DFT results

As1 Ge5 Ta3 (C2) by r²SCAN => cell volume per atom 16.1 A^3/atom
ordered Mg0.8Hg0.2O (I4/m) by TPSSh => theoretical Eg 1.62 eV
Sc-Au-Cu-Ag compound Sc4Au6CuAg (I4mm) by DFT-LDA => density of states N(E) averaged over approximately EF ± 0.4 eV 0.363 states/eV per atom
magnesium cadmium zinc selenide (MgCdZn2Se4) (I-42m) by BLYP => reciprocal of the direction-averaged inverse hole effective mass 0.288 m0
scandium lutetium oxide (ScLuO3) (P-6m2) by HLE17 => reciprocal of the direction-averaged inverse hole effective mass 1.959 m0
VRh2Ni (P4/mmm) by r²SCAN => enthalpy of formation -0.34 eV per atom
Zr3Sb2 (R-3m) by MACE-MPA-0 (machine-learned potential) => lowest optical-branch frequency at the BZ center (negative for an imaginary mode) 29.01 cm^-1
Nb-Fe compound NbFe2 (I4/mmm) by PBEsol+SOC => density of states N(E) averaged over approximately EF ± 0.2 eV 0.648 states/eV per atom, largest on-site spin moment 1.986 μ_B, largest orbital moment magnitude on any atom 0.047 μ_B